Calculated properties

HSE06 predicts that Fe on Ga's site next to Sc on Ga's site in wurtzite GaN (P63mc) (charge +1, spin 2, about C1 symmetry, nucleus: Ga with 4 N at 1.92 to 1.98 Å, 3.23 Å from the atom with the most spin) (remark: the isotropic part lacks core polarization) has a ⁶⁹Ga A-tensor eigenvalue of least magnitude of 13.1 MHz, a middle principal value of A(⁶⁹Ga) by magnitude of 13.5 MHz and a gallium-69 hyperfine parameter along the principal axis of strongest coupling of 18.8 MHz.